Task: estimate the DFT-LDA result for a sheet of BiSbSeTe2 in R3m (3 layers) (remark: doubtful).
Answer: electron affinity 4.81 eV

Q: What does DFT-LDA give for the (0 1 0) surface of cadmium antimonide CdSb in Pbca, #61 (12.2 Å thick)?
A: The electron affinity is 4.25 eV.

Task: estimate the SCAN result for the (1 1 0) surface of lead tin telluride PbSn4Te5 in I4/mmm, #139 (6.4 Å thick).
Answer: electron affinity 3.45 eV

Q: What does PBE+D3(BJ) give for a freestanding sheet of BaBrI (remark: doubtful)?
A: The electron affinity is 2.40 eV.